[LC-ωPBE-D3(BJ)/SMD//B3LYP-D4] breaking of the Si-Ge bond in a cluster model of SiGe, SiF3-Ge(GeH3)3, on reaction with HF in the aqueous phase, extra explicit waters: 3, etchant: 1 M, mechanism: associative (remark: this method missed its lab check; B3LYP-D4 and ωB97M-V disagree, so the saddle may be misplaced; a lower path may exist; ωB97M-V's barriers for Ge and SiGe are far above those from measured etch rates): Gibbs free energy barrier at 25 °C (largest rise from the reactants or any preceding minimum) = 96.7 kJ/mol, log10 of the reaction rate per bond in 1/s from the Eyring equation at 25 °C with 1 M etchant = -4.2
[PBE0-D3(BJ)/SMD//B3LYP-D4] breaking of the silicon-oxygen (Si-O) bond of Si(C6H5)(OH)2-OSiH3, a cluster model of a low-k film or a silane monolayer, by HF plus H3O⁺ in water, associative route in 1 M pre-associated etchant with 3 extra explicit solvent waters, an alternative to the lowest-lying route located (remark: this method missed its lab check): Gibbs free energy barrier at 25 °C (largest rise from the reactants or any preceding minimum) = 65.8 kJ/mol